First-principles data

[PBE+D3(BJ)] trigonal InGa3Se3S (P3m1), (0001) in-plane biaxial strain of +2%: computed minimum direct band gap = 0.363 eV
[AM05] rhombohedral MnCo3Ni (R3m), at 2 GPa: total magnetic moment per atom = 0.76 Bohr magnetons per atom
[EAM (force field)] Pt3NiAl4 (R3), -0.5% biaxial strain in the (0001) plane (remark: without LO-TO splitting): maximum zone-center phonon frequency (no LO-TO splitting) = 317 1/cm
[GFN1-xTB (tight binding)] orthorhombic SiSn (Imm2): mean atomic volume = 28.7 Å³/atom